First-principles data

Q: What does rev-vdW-DF2 give for AlH3(N(CH3)3) adsorbed on Ir(111) precovered with 2.5 Me-amd per nm² (1.61 nm² cell, Me-amd: N,N'-dimethylacetamidinate) (remark: it may split as it lands)?
A: The shortest Al-Ir distance (adsorbate Al, surface Ir) is 2.39 Å, the shortest H-Ir distance (adsorbate H, surface Ir) is 1.65 Å, the d_Al–N of the adsorbed species is 2.01 Å, the r_max(C–N), adsorbate-internal bonds is 1.49 Å and the r_max(Al–H), adsorbate-internal bonds is 1.94 Å.